Calculated properties

the bond-breaking step IrCl(CO)₃* → Ir(CO)₃* + chlorine adatom on iridium (111) with a preadsorbed CH₃ density of 5.8 nm⁻² (1.03 nm² cell) was studied in harmonic transition-state theory on r²SCAN+rVV10//rev-vdW-DF2 (remark: the same calculation in rev-vdW-DF2 missed its lab check on clean surfaces' barriers; no saddle, as the path falls straight to the products; may be too fast, as any rise to the separated fragments isn't counted), where its log10 of the reactive sticking probability at 300 °C, assuming no blocking by the layer equals 0.0. thermal ALD of CuAl2 on Al-terminated θ-CuAl2(001) from Cu(dmap)2, then AlH3(N(CH3)3) (doses: 10 Pa for 2 s then 100 Pa for 10 s, with 5 s purges, dmap: 1-dimethylamino-2-propoxide) was studied in a mean-field microkinetic model on RPBE//rev-vdW-DF2 (worse than guessing on published processes) (remark: this model missed its lab check; the precursor already loosens a ligand as it lands; the model has no sink for the precursor's carbon, so any that stays limits growth; some by-products' volatility is assumed; saturation is unsure, as dense layers rebuild the surface; the cycles deposit an excess of the co-reactant's metal, off the film's composition, with solid Al2O3 favoured; the co-reactant alone keeps depositing its own metal; not yet steady), where its net Al loading per cycle at T = 300 °C equals 910000 atoms/nm², its net Cu loading per cycle at T = 300 °C equals 0.25 atoms/nm², its net Al loading per cycle at T = 400 °C equals 500000 atoms/nm² and its net Cu loading per cycle at T = 400 °C equals 0.39 atoms/nm². The 102 O atoms in amorphous indium gallium zinc oxide with an atomic ratio of In:Ga:Zn = 2:3:1 (defect-free, quenched sample 7) was studied in HSE06 on r²SCAN geometries (remark: such values missed their lab check; a learned potential made the glass), where its average absolute nuclear quadrupole coupling constant C_Q of ¹⁷O across all sites equals 4.41 MHz, its ⟨abs(C_Q)⟩ of ¹⁷O over the 3 sites with 2 metal–O bonds each equals 5.14 MHz, its ⟨abs(C_Q)⟩ of ¹⁷O over the 69 sites with 3 metal–O bonds each equals 5.03 MHz and its ⟨abs(C_Q)⟩ of ¹⁷O over the 30 sites with 4 metal–O bonds each equals 2.90 MHz. Within r2SCAN, a Ga atom (neighbours O at 1.86, 1.88, 1.91, 1.96 and 2.04 Å; nearest metal In at 2.99 Å; 1.99 Å from the defect) at an O vacancy (charge +2; the missing O was bonded to 2 In and 1 Ga; nearest metals Ga at 2.0 Å, In at 2.0 Å, In at 2.5 Å, In at 3.4 Å and In at 3.4 Å) in a-In-Ga-O (cation ratio In:Ga = 2:1) (remark: not checked against measurements; a learned potential made the glass; without the cell's charged background, about 0.2 eV higher per unit of positive charge; with the core hole its sign may differ) is found to have an initial-state ΔBE(Ga 1s) vs. the Ga mean in the defect-free film of -0.02 eV and an initial-state ΔBE(Ga 1s) vs. the same atom without the defect of 0.69 eV. the gas-phase reaction GaH2(SiH3) → GaH + SiH4 was studied in PBE0-D3(BJ) (remark: not checked against measurements), where its single-step entropy of activation, ΔS‡, at 298 K and 1 bar equals -10 J/(mol K). Within PBE0-D3(BJ)//ωB97X-D3(BJ), electron-impact ion-pair formation from gas-phase Fe(CO)₄(PF₃) producing Fe(CO)₃(PF₃)⁻ and CO⁺ (remark: not checked against measurements; the double hybrid and the other functionals disagree) is found to have a minimum energy thermochemically required for the reaction at 0 K of 13.21 eV. The (P_{Si} + S_{O}) complex in quartz (SiO₂) (No. 154) (charge 0, spin 1/2, about C1 symmetry, nucleus: Si with 3 O at 1.61 to 1.62 Å and 1 S at 2.06 Å, 3.32 Å from the atom with the most spin) was studied in HSE06 (remark: this charge is never the stable one), where its site spin magnetisation (Voronoi-cell integration) equals 0.008 electrons, its l = 0 projected spin population in the atom's PAW sphere equals 0.001 electrons, its local p-channel spin population (PAW-sphere projection) equals 0.001 electrons and its d contribution to the site's PAW-sphere spin magnetisation equals 0.001 electrons. Within HSE06, the (B_{C} + Be_{Si}) complex in 4H-SiC (4H polytype, charge 0, spin 1/2, on the hexagonal site of Si and the quasi-cubic site of C, about Cs symmetry, nucleus: Be with 3 C at 1.77 to 1.82 Å, part of the defect, 2.44 Å from the atom with the most spin) (remark: this charge is never the stable one; probably depends on the cell's size) is found to have a local p-channel spin population (PAW-sphere projection) of 0.013 electrons. The 11 non-hydroxyl O atoms (those within 4 Å of the defect) at interstitial H (charge +1; as a hydroxyl; nearest metals Ga at 2.3 Å, In at 2.6 Å, In at 2.6 Å, Ga at 2.7 Å and Ga at 2.7 Å) in a-In-Ga-O (cation ratio In:Ga = 1:2) was studied in r2SCAN (remark: not checked against measurements; a learned potential made the glass; without the cell's charged background, about 0.2 eV higher per unit of positive charge), where its mean initial-state ΔE_B(O 1s) relative to the same atoms with no defect equals 0.08 eV. Within PW6B95-D3(BJ)//ωB97X-D3(BJ), the gas-phase exchange SiH(N(CH₃)₂)3 + Si₂H₆ = SiH₂(N(CH₃)₂)2 + CH₃N(CH₃)SiH₂SiH₃ (remark: not checked against measurements) is found to have an enthalpy of reaction at 298 K of 28.9 kJ/mol. Within ωB97M-V//r²SCAN+rVV10, the reaction Zr* + 4 F* + 4 Zn(C2H5)2(g) → Zr vacancy + Zr(C2H5)4(g) + 4 ZnF(C2H5)(g) at a top Zr atom (originally bonded to 6 F; already out on the surface, 6.4 Å from its lattice site) on F-terminated m-ZrO₂(1̄11) (18.0 F nm⁻²) (in a rebuilt form of the surface, 1.33 nm² cell) (remark: r2SCAN+rVV10 missed its lab check on which materials etch; the surface has many rebuilt forms, and lower ones may exist; the surface is metastable, as it has a lower form) is found to have an overall energy of reaction per atom etched of 7.68 eV. The (C_{O} + S_{O}) complex in m-HfO₂ (charge +1, spin 1/2, on the O site with 3 Hf at a mean 2.08 Å and the O site with 3 Hf at a mean 2.08 Å, about C1 symmetry, nucleus: S with 1 C at 1.72 Å and 4 Hf at 2.42 to 3.06 Å, part of the defect, 1.72 Å from the atom with the most spin) was studied in r²SCAN on HSE06 geometries, where its C_Q(³³S) equals -22.5 MHz and its site spin magnetisation (Voronoi-cell integration) equals 0.109 electrons.